* Cu in Fm-3m, cleavage through a sheet of Ta on Cu sites in the (111) plane, 4.52 Ta per nm² or 1 per 4 primitive cells of the plane, neutral cell, cut between atomic planes 2.06 Å apart: PBEsol on rescaled r2SCAN geometries (remark: the same calculation in r2SCAN missed its lab check) relaxed ΔW_sep per Ta atom (bulk-to-surface E_seg, negative if embrittling) 0.10 eV, relative change in relaxed work of separation with respect to the pure crystal 2.1 %